1. Ga2InTe3 (C2/m, No. 12): the single-layer tool (HSE06, on r2SCAN+rVV10's structure) Eg (HSE06, freestanding monolayer) 2.02 eV